## bare Co(0001), I atom (bonded to C, and to 2 Co of the surface) of intact adsorbed EtI, coverage 1.19 per nm²
r2SCAN ΔSCF on r2SCAN+rVV10 geometries results
remark: not checked against measurements; at best metastable, as a reacted form is lower
core-level I 3d5/2 binding-energy shift (relative to I bonded to C in gaseous EtI, after adding the adsorbate-free surface's work function): -0.70 eV
initial-state part of the I 3d5/2 shift (relative to I bonded to C in gaseous EtI, after adding the adsorbate-free surface's work function): 2.51 eV
final-state (screening) part of the I 3d5/2 shift (relative to I bonded to C in gaseous EtI, after adding the adsorbate-free surface's work function): -3.21 eV

## amorphous Al₂O₃ with 7.2 F atoms/nm², I atom (bonded to Si, and to Al of the surface) of intact adsorbed SiH2I2, adsorbed at a surface density of 0.90 × 10¹⁴ per cm²
HSE06 ΔSCF on r2SCAN+rVV10 geometries results
remark: not checked against measurements; one small patch, and a learned potential made the glass; the surface is metastable, as it has a lower form
I 3d5/2 core-level shift (CLS) from the line of I bound to Si in gas-phase SiH₂I₂: 0.49 eV

## bare, unpassivated (101̄0) AlN, I atom (bonded to Si) of intact adsorbed SiH2I2, adsorbed at a surface density of 1.08 × 10¹⁴ per cm²
HSE06 ΔSCF on r2SCAN+rVV10 geometries results
remark: not checked against measurements; at best metastable, as a reacted form is lower
I 3d5/2 core-level shift (CLS) from the line of I bound to Si in gas-phase SiH₂I₂: -1.45 eV

## amorphous HfO2 with 6.7 OH per nm², I atom (bonded to Ti; accepting 2 H bonds from O; one of 3 alike) of intact adsorbed TiI4, coverage 0.84 per nm²
HSE06 ΔSCF on r2SCAN+rVV10 geometries results
remark: not checked against measurements; one small patch, and a learned potential made the glass
core-level I 3d5/2 binding-energy shift (relative to I bonded to Ti in gaseous titanium tetraiodide): -2.57 eV

## pristine (0001) facet of β-phase Si₃N₄, I atom (in H2ISi; bonded to Si, and to Si of the surface) of reacted SiH2I2 (split into H2ISi (on N and Si) and I (on Si)), adsorbed at a surface density of 0.67 × 10¹⁴ per cm²
r2SCAN ΔSCF on r2SCAN+rVV10 geometries results
remark: not checked against measurements; the surface is metastable, as it has a lower form; other products may be lower
I 3d5/2 core-level shift (CLS) from the line of I bound to Si in gas-phase SiH₂I₂: -0.06 eV
I 3d5/2 BE shift, initial-state part (reference: I bonded to Si in gas-phase SiH₂I₂): 1.38 eV
core-hole screening part of the I 3d5/2 CLS relative to I bonded to Si in an isolated SiH₂I₂ molecule: -1.44 eV

## Si(100)-(2×1) with one OH and one H coadsorbed on each dimer in a non-alternating arrangement along the row, I atom (bonded to Si of the surface; accepting an H bond from O) of reacted HI (split into I (on Si) and H (on Si)), adsorbed at a surface density of 0.85 × 10¹⁴ per cm²
HSE06 ΔSCF on r2SCAN+rVV10 geometries results
remark: not checked against measurements; the surface is metastable, as it has a lower form; other products may be lower
I 3d5/2 core-level shift (CLS) from the line of I bound to H in gas-phase HI: -3.29 eV

## clean (1̄11) face of ZrO₂ in the monoclinic phase, I atom (bonded to Si, and to Zr of the surface) of intact adsorbed SiH2I2, adsorbed at a surface density of 0.75 × 10¹⁴ per cm²
HSE06 ΔSCF on r2SCAN+rVV10 geometries results
remark: not checked against measurements; partly dissociated, with a bond stretched by over 18%; at best metastable, as a reacted form is lower
I 3d5/2 core-level shift (CLS) from the line of I bound to Si in gas-phase SiH₂I₂: -1.56 eV